Calculated properties

Calculations on Ca2Ni3P4Ru (P-4m2, #115) with r2SCAN yield a density of states at the Fermi energy of 0.59 per eV per atom.
Calculations on AgBa2Pd2 (Immm, #71) with r2SCAN yield an unscreened Drude ħω_p of 3.23 eV, a smallest principal Drude plasma energy ħω_p of 2.29 eV, an energy of the lowest plasmon mode of 7.09 eV, a solar absorptance at zero transmittance of 53 %, a T_vis of a 10 nm film of 38 % and a bandwidth of hyperbolic dispersion of 0.00 eV.